According to r2SCAN, an additional zinc atom in the amorphous Al3O3N matrix (charge +1, mean over cells' lowest sites) (remark: this method missed its lab check; a learned potential made the glass) has a minimum interatomic distance to Zn of 2.02 Å.
At the PBEsol level, Zn on W's site at the 1/2⟨111⟩ screw dislocation in W (space group Im-3m) (Burgers vector 1/2⟨111⟩, line along ⟨111⟩, one defect per 8.2 Å of line) shows a nearest-neighbor distance of Zn at the dislocation core of 2.65 Å, a Loewdin partial charge of the zinc atom at the dislocation core of 1.08 e, a distance r from the core center, most stable site of 1.5 Å and an excess Voronoi volume of its most stable site in the clean dislocation core of 3.4 %.
At the r2SCAN level, an isolated Zn atom dissolved in a-SiOC (9% C, no H) (charge +1, mean over cells' lowest sites) (remark: this method missed its lab check; the glass is a bond-switching model) shows a minimum interatomic distance to Zn of 2.11 Å.
At the PBEsol level, Zn on Ti's site at the prismatic ⟨a⟩ edge dislocation in Ti (space group P63/mmc) (Burgers vector 1/3⟨11-20⟩, line along [0001], glide plane (1-100), one defect per 9.2 Å of line) shows a nearest-neighbor distance of Zn at the dislocation core of 2.58 Å, a Loewdin partial charge of the zinc atom at the dislocation core of 0.96 e, a distance r from the core center, most stable site of 1.3 Å and an excess Voronoi volume of its most stable site in the clean dislocation core of -4.4 %.